{"compound": "W-decorated (10-12)[1-210] symmetric tilt grain boundary in hcp Ru", "system": "replacing Ru, 2.92 solute atoms per nm²", "method": "r2SCAN + Landauer transport", "remark": "this method missed its lab check on pure metals' clean boundaries; may not be converged", "solute-induced increase in specific grain boundary resistance [fΩ m²]": -0.002, "AR [fΩ m²]": 0.542, "mean probability of electron backscattering at the interface [%]": 48.5, "Landauer G/A [×10¹⁵ S/m²]": 0.8955}
{"compound": "Al at the Σ3 (111)[1-10] symmetric tilt grain boundary in bcc Mo", "system": "replacing Mo, 1.45 solute atoms per nm²", "method": "LAK + Landauer transport", "remark": "the same calculation in r2SCAN missed its lab check on pure metals' clean boundaries; may not be converged", "solute-induced increase in specific grain boundary resistance [fΩ m²]": 0.058, "AR [fΩ m²]": 0.865, "mean probability of electron backscattering at the interface [%]": 50.1, "Landauer G/A [×10¹⁵ S/m²]": 0.5794}
{"compound": "S-doped Σ5 (001) twist grain boundary of fcc Cu", "system": "replacing Cu, 3.13 solute atoms per nm²", "method": "LAK + Landauer transport", "remark": "the same calculation in r2SCAN missed its lab check on pure metals' clean boundaries; the solute changed the boundary's structure; may not be converged", "solute-induced increase in specific grain boundary resistance [fΩ m²]": 0.541, "AR [fΩ m²]": 0.697, "mean probability of electron backscattering at the interface [%]": 43.5, "Landauer G/A [×10¹⁵ S/m²]": 0.6233}
{"compound": "B in an interstitial site of the Σ3 (112)[1-10] symmetric tilt boundary of CsCl-type RuAl", "system": "solute concentration per unit boundary area: 2.29 nm⁻²", "method": "PBEsol + Landauer transport", "remark": "the same calculation in r2SCAN missed its lab check on pure metals' clean boundaries; may not be converged", "solute-induced increase in specific grain boundary resistance [fΩ m²]": 0.149, "AR [fΩ m²]": 0.771, "mean probability of electron backscattering at the interface [%]": 51.3, "Landauer G/A [×10¹⁵ S/m²]": 0.6656}
{"compound": "F at the Σ11 (113)[1-10] symmetric tilt grain boundary in fcc Ir", "system": "substituting for Ir, 8.16 solute atoms per nm²", "method": "PBEsol + Landauer transport", "remark": "the same calculation in r2SCAN missed its lab check on pure metals' clean boundaries; the solute changed the boundary's structure", "solute-induced increase in specific grain boundary resistance [fΩ m²]": 0.521, "AR [fΩ m²]": 0.802, "mean probability of electron backscattering at the interface [%]": 62.2, "Landauer G/A [×10¹⁵ S/m²]": 0.7756}
{"compound": "Mn substituting for Ni at the Σ3 (111)[1-10] symmetric tilt grain boundary in CsCl-type NiAl", "system": "solute concentration per unit boundary area: 1.76 nm⁻²", "method": "LDA + Landauer transport", "remark": "the same calculation in r2SCAN missed its lab check on pure metals' clean boundaries; what a magnetic solute adds depends strongly on the functional; may not be converged", "solute-induced increase in specific grain boundary resistance [fΩ m²]": 0.279, "AR [fΩ m²]": 0.956, "mean probability of electron backscattering at the interface [%]": 50.9, "Landauer G/A [×10¹⁵ S/m²]": 0.5326}
{"compound": "C-doped Σ7 (321)[-111] symmetric tilt grain boundary of fcc Rh", "system": "interstitial dopant, areal concentration 3.7×10¹⁸ m⁻²", "method": "r2SCAN + Landauer transport", "remark": "this method missed its lab check on pure metals' clean boundaries; may not be converged", "solute-induced increase in specific grain boundary resistance [fΩ m²]": -0.003, "AR [fΩ m²]": 0.500, "mean probability of electron backscattering at the interface [%]": 53.6, "Landauer G/A [×10¹⁵ S/m²]": 1.072}